* zinc-blende Si₀.₅Ge₀.₅: RPBE (remark: doubtful: it includes the strain energy of another functional's geometry) relative energy vs. the R3̄m polymorph 10.56 meV/atom